We ran r²SCAN on one Cl atom replacing one O atom in amorphous In-Ga-Zn oxide (In:Ga:Zn atomic ratio 4:2:3) (first coordination shell of the O site before defect formation: Ga 1.82 Å, Zn 1.97 Å, Zn 2.02 Å, In 2.26 Å) (remark: a learned potential made the glass; not checked against measurements; one site in one model; includes a lasting rearrangement of the glass) and found that its Fermi level, counted upwards from the conduction band minimum, at which the ion takes two electrons and parts into a neutral O vacancy and a distant ion (charge +1) is 0.43 eV. We ran HSE06 on one F atom replacing one O atom in amorphous In-Ga-Zn oxide (In:Ga:Zn atomic ratio 1:3:6) (O site, d(Ga–O) = 1.82, 1.90 Å and d(Zn–O) = 2.02 Å in the defect-free cell) (remark: a learned potential made the glass; not checked against measurements; one site in one model) and found that its Fermi level, counted upwards from the conduction band minimum, at which the ion takes two electrons and parts into a neutral O vacancy and a distant ion (charge +1) is -0.05 eV. When the F dopant at the O site of amorphous Ga-Zn-O with cation ratio Ga:Zn = 1:1 (averaged over sites) is calculated with DD-PBE0 (remark: a learned potential made the glass; not checked against measurements), the Fermi level, counted upwards from the conduction band minimum, at which the ion takes two electrons and parts into a neutral O vacancy and a distant ion (charge +1) is -0.45 eV. We ran HSE06 on F on O's site in amorphous Ga-Zn oxide (Ga:Zn = 1:2) (mean over 3 sites with 2 Ga + 1 Zn around the replaced O) (remark: a learned potential made the glass; not checked against measurements) and found that its Fermi level, counted upwards from the conduction band minimum, at which the ion takes two electrons and parts into a neutral O vacancy and a distant ion (charge +1) is 0.23 eV. When one F atom replacing one O atom in amorphous In-Ga-Zn oxide (In:Ga:Zn atomic ratio 1:3:2) (O site, defect-free cell: d(O–Ga) = 1.84, 2.01 Å, d(O–Zn) = 1.98, 2.16 Å) is calculated with HISS (remark: a learned potential made the glass; not checked against measurements; one site in one model), the Fermi level, counted upwards from the conduction band minimum, at which the ion takes two electrons and parts into a neutral O vacancy and a distant ion (charge +1) is -0.22 eV. We ran DD-PBE0 on one F atom replacing one O atom in amorphous In-Ga-Zn oxide (In:Ga:Zn atomic ratio 1:2:1) (O site, pre-defect nearest-neighbor distances 1.95 Å (Ga), 1.98 Å (Ga), 2.03 Å (Zn), 2.16 Å (In)) (remark: a learned potential made the glass; not checked against measurements; one site in one model) and found that its Fermi level, counted upwards from the conduction band minimum, at which the ion takes two electrons and parts into a neutral O vacancy and a distant ion (charge +1) is 0.23 eV. We ran DD-PBE0 on a substitutional fluorine impurity (F_O) in amorphous InGaZnO$_{4}$ prepared by melt quenching at 3 K/ps (threefold O site in the pristine host, with Ga at 1.84 Å and In at 2.06 and 2.12 Å) (remark: a learned potential made the glass; not checked against measurements; one site in one model) and found that its Fermi level, counted upwards from the conduction band minimum, at which the ion takes two electrons and parts into a neutral O vacancy and a distant ion (charge +1) is 0.26 eV. When Cl on O's site in amorphous In-Ga-Zn oxide (In:Ga:Zn = 3:1:1) (at an O site originally bonded to Zn at 2.00 Å, Zn at 2.06 Å, In at 2.12 Å, In at 2.21 Å) is calculated with DD-PBE0 (remark: a learned potential made the glass; not checked against measurements; one site in one model), the Fermi level, counted upwards from the conduction band minimum, at which the ion takes two electrons and parts into a neutral O vacancy and a distant ion (charge +1) is 0.48 eV. When the Cl dopant at the O site of amorphous Ga-Zn-O with cation ratio Ga:Zn = 1:5 (O site originally coordinated by four Zn atoms at 1.90, 1.95, 1.99 and 2.06 Å) is calculated with DD-PBE0 (remark: a learned potential made the glass; not checked against measurements; one site in one model), the Fermi level, counted upwards from the conduction band minimum, at which the ion takes two electrons and parts into a neutral O vacancy and a distant ion (charge +1) is -0.09 eV. When the O-site Cl dopant in a-Ga$_{2}$O$_{3}$ (site: O, original bonds: O–Ga 1.81 Å, O–Ga 1.89 Å, O–Ga 1.90 Å) is calculated with r²SCAN (remark: a learned potential made the glass; not checked against measurements; one site in one model; includes a lasting rearrangement of the glass), the Fermi level, counted upwards from the conduction band minimum, at which the ion takes two electrons and parts into a neutral O vacancy and a distant ion (charge +1) is -0.11 eV. When one F atom replacing one O atom in amorphous In-Ga-Zn oxide (In:Ga:Zn atomic ratio 3:2:1) (site: O, original bonds: O–In 2.08 Å, O–In 2.13 Å, O–In 2.27 Å) is calculated with DD-PBE0 (remark: a learned potential made the glass; not checked against measurements; one site in one model), the Fermi level, counted upwards from the conduction band minimum, at which the ion takes two electrons and parts into a neutral O vacancy and a distant ion (charge +1) is 0.28 eV. When one F atom replacing one O atom in amorphous In-Ga-Zn oxide (In:Ga:Zn atomic ratio 5:1:6) (O site, original bond lengths 1.90 Å (Ga), 1.97 Å (Zn), 2.11 Å (In), 2.12 Å (Zn)) is calculated with DD-PBE0 (remark: a learned potential made the glass; not checked against measurements; one site in one model), the Fermi level, counted upwards from the conduction band minimum, at which the ion takes two electrons and parts into a neutral O vacancy and a distant ion (charge +1) is 0.50 eV. We ran HISS on the Cl dopant at the O site of amorphous In-Ga-O with cation ratio In:Ga = 1:2 (O site, d(Ga–O) = 1.94, 1.97 Å and d(In–O) = 2.19 Å in the defect-free cell) (remark: a learned potential made the glass; not checked against measurements; one site in one model) and found that its Fermi level, counted upwards from the conduction band minimum, at which the ion takes two electrons and parts into a neutral O vacancy and a distant ion (charge +1) is 0.58 eV. We ran r²SCAN on the F dopant at the O site of amorphous In-Ga-O with cation ratio In:Ga = 3:1 (first shell of the O site before the defect is introduced: Ga at 1.91 Å, In at 2.20, 2.21 and 2.33 Å) (remark: a learned potential made the glass; not checked against measurements; one site in one model; includes a lasting rearrangement of the glass) and found that its Fermi level, counted upwards from the conduction band minimum, at which the ion takes two electrons and parts into a neutral O vacancy and a distant ion (charge +1) is 1.10 eV. We ran HSE06 on the F dopant at the O site of amorphous In-Zn-O with cation ratio In:Zn = 1:2 (at the oxygen site bound to zinc at 1.95 and 2.03 Å and to indium at 2.12 and 2.51 Å prior to defect formation) (remark: a learned potential made the glass; not checked against measurements; one site in one model) and found that its Fermi level, counted upwards from the conduction band minimum, at which the ion takes two electrons and parts into a neutral O vacancy and a distant ion (charge +1) is 0.63 eV. We ran HISS on F on O's site in amorphous In-Ga-Zn oxide (In:Ga:Zn = 1:4:1) (at an O site originally bonded to Ga at 1.83 Å, Ga at 1.87 Å, Ga at 1.97 Å) (remark: a learned potential made the glass; not checked against measurements; one site in one model) and found that its Fermi level, counted upwards from the conduction band minimum, at which the ion takes two electrons and parts into a neutral O vacancy and a distant ion (charge +1) is 0.11 eV. When one F atom replacing one O atom in amorphous In-Ga-Zn oxide (In:Ga:Zn atomic ratio 2:3:1) (O site, d(Ga–O) = 1.86, 1.87 Å and d(In–O) = 2.30 Å in the defect-free cell) is calculated with HISS (remark: a learned potential made the glass; not checked against measurements; one site in one model; includes a lasting rearrangement of the glass), the Fermi level, counted upwards from the conduction band minimum, at which the ion takes two electrons and parts into a neutral O vacancy and a distant ion (charge +1) is 0.31 eV. When the Cl dopant at the O site of amorphous In-Ga-O with cation ratio In:Ga = 2:1 (O site, d(Ga–O) = 1.86, 1.94 Å and d(In–O) = 2.26 Å in the defect-free cell) is calculated with HISS (remark: a learned potential made the glass; not checked against measurements; one site in one model; includes a lasting rearrangement of the glass), the Fermi level, counted upwards from the conduction band minimum, at which the ion takes two electrons and parts into a neutral O vacancy and a distant ion (charge +1) is 0.89 eV.